| Compound | System | Theory | Remark | E_detach (one atom to an isolated adatom) [eV] |
|---|---|---|---|---|
| Rh(111)-supported Ti3 cluster | lowest-lying isomer found, unreacted with the support | r2SCAN+rVV10 | this method missed its lab check; rests on an intact structure that is metastable against reacting with the surface; the slab's magnetism may be an artefact | -0.38 |
| Nb_4 supported on non-terminated Si(100) with a p(2×2) buckled-dimer structure | lowest-lying isomer found, unreacted with the support | r2SCAN+rVV10 | this method missed its lab check; may include a change of the surface itself; an atom lies within the surface; the intact adatom is only metastable; rests on an intact structure that is metastable against reacting with the surface; the flat form isn't level | 1.18 |
| a 4-atom Ru cluster on bare monoclinic WO3(001) | lowest form found, unreacted with the surface | r2SCAN+rVV10 | this method missed its lab check; an atom lies within the surface; the flat form isn't level | 1.79 |
| a 5-atom In cluster on Ir(111) | lowest form found, unreacted with the surface | PBEsol | the same calculation in r2SCAN+rVV10 missed its lab check; a larger cell may hold a lower, longer shape | 0.09 |